{"formula": "cubic molybdenum hexafluoride", "xc": "r²SCAN+D4", "mass density [g/cm^3]": 2.66, "E_compound − E_competing phases [meV per atom]": 34, "expt.": "density = 2.88 g/cm³ (body-centred cubic, 278 K)"}
{"formula": "Ac6IrO12", "sg": "R-3, no. 148", "xc": "r²SCAN", "mass density [g/cm^3]": 8.67, "E_compound − E_competing phases [meV per atom]": 9, "atomisation energy per atom [eV/atom]": 6.33}
{"formula": "hexagonal lanthanum oxysulfide", "sg": "P-3m1, no. 164", "xc": "r²SCAN+rVV10", "mass density [g/cm^3]": 5.77, "E_compound − E_competing phases [meV per atom]": -117, "atomisation energy per atom [eV/atom]": 6.95, "expt.": "density = 5.87 g/cm³ (293 K)"}
{"formula": "orthorhombic distrontium silicide", "sg": "Pnma, no. 62", "xc": "r²SCAN", "mass density [g/cm^3]": 3.37, "E_compound − E_competing phases [meV per atom]": -35, "atomisation energy per atom [eV/atom]": 3.22}
{"formula": "PtGaSn", "sg": "F-43m, no. 216", "xc": "r²SCAN", "mass density [g/cm^3]": 10.62, "E_compound − E_competing phases [meV per atom]": -6, "atomisation energy per atom [eV/atom]": 4.47, "total density of states (TDOS) at EF [per eV per atom]": 0.30}
{"formula": "Rb2SnAs2O6", "sg": "P-3m1, no. 164", "xc": "r²SCAN+rVV10", "mass density [g/cm^3]": 4.97, "E_compound − E_competing phases [meV per atom]": 14, "atomisation energy per atom [eV/atom]": 4.32}
{"formula": "Ba5V5O14", "sg": "P-3m1, no. 164", "xc": "r²SCAN", "mass density [g/cm^3]": 5.57, "E_compound − E_competing phases [meV per atom]": -2, "atomisation energy per atom [eV/atom]": 6.03}
{"formula": "Ti3In2", "sg": "R-3m, no. 166", "xc": "r²SCAN", "mass density [g/cm^3]": 6.52, "E_compound − E_competing phases [meV per atom]": 38, "atomisation energy per atom [eV/atom]": 3.97, "total density of states (TDOS) at EF [per eV per atom]": 0.49}
{"formula": "Gd2Ni2Cl", "sg": "P63/mmc", "xc": "r²SCAN+rVV10", "mass density [g/cm^3]": 7.44, "E_compound − E_competing phases [meV per atom]": 15, "atomisation energy per atom [eV/atom]": 4.89, "total density of states (TDOS) at EF [per eV per atom]": 0.79}
{"formula": "ErAgGe", "sg": "P-62m, no. 189", "xc": "r²SCAN", "mass density [g/cm^3]": 9.60, "E_compound − E_competing phases [meV per atom]": -70, "total density of states (TDOS) at EF [per eV per atom]": 0.10}
{"formula": "CuHg2AlS4", "sg": "I-42m", "xc": "r²SCAN+rVV10", "mass density [g/cm^3]": 5.97, "E_compound − E_competing phases [meV per atom]": 36, "atomisation energy per atom [eV/atom]": 3.27}
{"formula": "Er2Rh12Ge7", "sg": "P-6", "xc": "r²SCAN", "mass density [g/cm^3]": 10.62, "E_compound − E_competing phases [meV per atom]": -3, "total density of states (TDOS) at EF [per eV per atom]": 0.33}
{"formula": "Ta5Nb5Mo2", "sg": "P4/mmm, no. 123", "xc": "r²SCAN", "mass density [g/cm^3]": 12.31, "E_compound − E_competing phases [meV per atom]": 14, "atomisation energy per atom [eV/atom]": 7.00, "total density of states (TDOS) at EF [per eV per atom]": 1.13}
{"formula": "D019 Ti3Ga", "sg": "P6_3/mmc, no. 194", "xc": "r²SCAN", "mass density [g/cm^3]": 5.48, "E_compound − E_competing phases [meV per atom]": -1, "atomisation energy per atom [eV/atom]": 4.57, "total density of states (TDOS) at EF [per eV per atom]": 0.60}
{"formula": "La2O3", "sg": "P1", "case": "no spin", "xc": "r²SCAN", "mass density [g/cm^3]": 6.04, "atomisation energy per atom [eV/atom]": 6.89, "expt.": "La2O3 (P-3m1): density = 6.51 g/cm³ (theoretical full density), cohesive energy = 7.0141 eV per atom (0 K)"}
{"formula": "V4SiN3", "sg": "Cmcm, no. 63", "xc": "r²SCAN", "mass density [g/cm^3]": 5.61, "E_compound − E_competing phases [meV per atom]": 147, "atomisation energy per atom [eV/atom]": 5.74, "total density of states (TDOS) at EF [per eV per atom]": 0.62}
{"formula": "Th2C2Te", "sg": "C2/c, no. 15", "xc": "r²SCAN", "mass density [g/cm^3]": 9.33, "E_compound − E_competing phases [meV per atom]": -110, "atomisation energy per atom [eV/atom]": 6.79, "total density of states (TDOS) at EF [per eV per atom]": 0.24}
{"formula": "TiTa8", "sg": "I4/mmm", "xc": "GGA-PBEsol", "mass density [g/cm^3]": 15.77, "E_compound − E_competing phases [meV per atom]": 23, "total density of states (TDOS) at EF [per eV per atom]": 1.50}
{"formula": "RhSnS", "sg": "P2_1/c, no. 14", "xc": "optB88-vdW", "mass density [g/cm^3]": 7.31, "E_compound − E_competing phases [meV per atom]": -17}
{"formula": "La2Ni4ZnGe3", "sg": "P-4m2", "xc": "r²SCAN", "mass density [g/cm^3]": 7.74, "E_compound − E_competing phases [meV per atom]": -5, "atomisation energy per atom [eV/atom]": 4.59, "total density of states (TDOS) at EF [per eV per atom]": 0.60}
{"formula": "KSnO2", "sg": "P21/c", "xc": "r²SCAN+rVV10", "mass density [g/cm^3]": 4.52, "E_compound − E_competing phases [meV per atom]": 80, "atomisation energy per atom [eV/atom]": 4.24}
{"formula": "orthorhombic zirconium(IV) nitride", "xc": "r²SCAN", "mass density [g/cm^3]": 6.30, "E_compound − E_competing phases [meV per atom]": -28, "atomisation energy per atom [eV/atom]": 6.98, "expt.": "Zr3N4 (phase not stated): density = 5.9 g/cm³"}
{"formula": "lead sesquioxide", "sg": "P2_1/c, no. 14", "xc": "GGA-PBEsol", "mass density [g/cm^3]": 9.95, "E_compound − E_competing phases [meV per atom]": -4, "expt.": "density = 10.05 g/cm³ (monoclinic)"}
{"formula": "TlCu5V3O13", "sg": "P-1, no. 2", "xc": "r²SCAN+U", "mass density [g/cm^3]": 5.47, "E_compound − E_competing phases [meV per atom]": 3}